Calculated properties

Task: estimate the PBEsol on r2SCAN+rVV10 geometries result for a free-standing (-111) film of 6 cation layers cut from monoclinic (P21/c) ZrO2 (bare, doped with 2 Nd for Zr and 1 O vacancy per 44 Å² cell, dopants in the outermost cation layer) (remark: the same calculation in r2SCAN+rVV10 missed its lab check).
Answer: energy of segregation from the centre of the film (negative if favourable) -1.153 eV per Nd